{"compound": "KCdAs", "space_group": "P6₃/mmc, no. 194", "method": "r²SCAN+rVV10", "magnetic moment per atom [Bohr magnetons per atom]": 0.0}
{"compound": "CeTl", "space_group": "Pmmm, no. 47", "method": "r2SCAN", "remark": "the magnetic order is undecided", "magnetic moment per atom [Bohr magnetons per atom]": 0.0}
{"compound": "rocksalt thorium monoantimonide", "method": "r²SCAN+rVV10", "magnetic moment per atom [Bohr magnetons per atom]": 0.0}
{"compound": "Cs₂LiLuI₆", "space_group": "Fm3̄m, no. 225", "method": "r²SCAN+rVV10", "magnetic moment per atom [Bohr magnetons per atom]": 0.0}
{"compound": "Ca₂BiCl", "space_group": "R3̄m, no. 166", "method": "r²SCAN+rVV10", "magnetic moment per atom [Bohr magnetons per atom]": 0.0}
{"compound": "Cs2AgAlF6", "space_group": "Fm-3m", "method": "r2SCAN", "magnetic moment per atom [Bohr magnetons per atom]": 0.0}
{"compound": "CeCoGe₂", "space_group": "Cmcm, no. 63", "method": "r2SCAN", "magnetic moment per atom [Bohr magnetons per atom]": 0.0}
{"compound": "A15 trichromium silicide", "method": "r2SCAN", "magnetic moment per atom [Bohr magnetons per atom]": 0.0}